Simulation summary

Calculations on ThIrSi [P6_3/mmc] (substrate: sapphire(0001)) with r²SCAN yield a strain at the best simple match to sapphire(0001) of 13.4 %, a strain at the best match to sapphire(0001) that keeps its symmetry of 1.8 %, a strain at the best simple match to sapphire(0001) that keeps its symmetry of 13.4 % and a smallest cell that fits sapphire(0001) within 2% of 59 Å².